At the PET-OMat-S (machine-learned potential) level, a neutral W vacancy (next to 3 S and 3 Te) in WMoSTe3 (P3m1) (48-atom cell, from the pure elements) (remark: doubtful: it includes the strain energy of another functional's geometry) shows a defect formation energy of 2.83 eV.

At the r2SCAN level, GdPd2Ge2 (Fmmm) shows a bulk modulus of 121 GPa.

According to LDA, beta-nickel oxalate (remark: not the ground state) has a largest spin moment on one atom of 1.566 μB.

According to HSE06, Ta5W4Zn (#123) has a density of states within about 0.2 eV of the Fermi level of 0.540 states/eV per atom.

At the HSE06 level, GeSi5 (#187) shows a lattice constant a of 3.857 Å and a lattice constant c of 19.11 Å.

According to TASK, C3Si2Ta (010) (#36) (8.5 Å thick film) has a work function of 4.17 eV.

At the PBEsol+DMFT level, a neutral vacant silver site in AgNiPd6 (#123) (32 atoms per supercell) shows a largest lasting moment of a d shell in the paramagnet of 0.862 μB and a largest instantaneous moment of a d shell of 1.047 μB.

At the r²SCAN+D3(BJ)-ATM level, CsH4KPd (100) (#119) (15.2 Å thick film) (remark: doubtful: it includes the strain energy of another functional's geometry) shows a surface energy of 0.20 J/m2.

According to HSE06, Ti8Co3Ni (C2/m) has a density of states within about 0.4 eV of the Fermi level of 0.592 states/eV per atom, a spin polarisation near the Fermi level of 19.74 % and a largest spin moment on one atom of 1.670 μB.

According to PBEsol, MoRu2 (0001) (#194) (19.6 Å thick film) has a calculated band gap of 0.00 eV.

At the r2SCAN level, neutral palladium on the silicon site in Ge2Ni2Pd4Si (#38) (36 atoms per supercell) shows a density of states within about 0.4 eV of the Fermi level of 0.427 states/eV per atom.

According to BLYP, a neutral Zn vacancy in Cr2ZnC (P63/mmc) (32-atom cell) (remark: doubtful) has a net spin moment of the cell of 5.627 μB and a largest spin moment on one atom of 0.625 μB.

According to r2SCAN, N5Nb4 (100) (#87) (3.4 Å thick film) has a calculated band gap of 0.00 eV.

At the PBE0 level, indium at the gallium position (3-fold site) in iron trigallide (#136) (1 out of 24) shows a calculated widest gap near the Fermi level of 1.565 eV and a calculated gap between filled and empty levels of 1.565 eV.

At the r²SCAN-L level, a neutral vacant strontium site (site 2 of 2) in Al2NbO9Sr3 (#164) (pure-element reservoirs, 45-atom supercell) (remark: doubtful: it includes the strain energy of another functional's geometry) shows a defect formation energy of 8.82 eV.

According to PBEsol, InNi3 (0001) (#194) (6.2 Å thick film) (remark: doubtful) has a spin polarisation near the Fermi level of -54.10 %.

According to PET-OMat-S (machine-learned potential), a neutral vacant tantalum site in Ge3Ta2Ti3 (#193) (pure-element reservoirs, 32-atom supercell) has a defect formation energy of 1.38 eV.

At the r2SCAN level, a neutral vacant nitrogen site (site 4 of 5) in AsGa6N5 (#8) (24 atoms per supercell) shows a density of states within about 0.4 eV of the Fermi level of 0.160 states/eV per atom.

At the r²SCAN+D3(BJ) level, Mo3S4Se2Te2Ti (#8) shows a mean distance from Mo to its 6 nearest neighbours of 2.527 Å and a mean distance from Ti to its 6 nearest neighbours of 2.498 Å.

At the HSE06 level, La4Pd2Sn5 (110) (#12) (4.3 Å thick film) shows a density of states within about 0.2 eV of the Fermi level of 0.612 states/eV per atom.

At the r2SCAN level, BaScTe3 (#12) (remark: doubtful: it relaxed to a cell whose proportions differ from the given one's by over 8%) shows a volume of 38.3 Å³/atom.

According to HSE06, AuCuPt2 (10-10) (#166) (8.0 Å thick film) (remark: doubtful: it includes the strain energy of another functional's geometry) has a surface energy of 1.62 J/m2.

At the r2SCAN level, CaCoS2O8 (C2/m) shows a largest spin moment on one atom of 2.655 μB.

According to HSE06, the (110) surface of Ir2InGa (P4/mmm) (10.5 Å film) has a calculated band gap of 0.00 eV.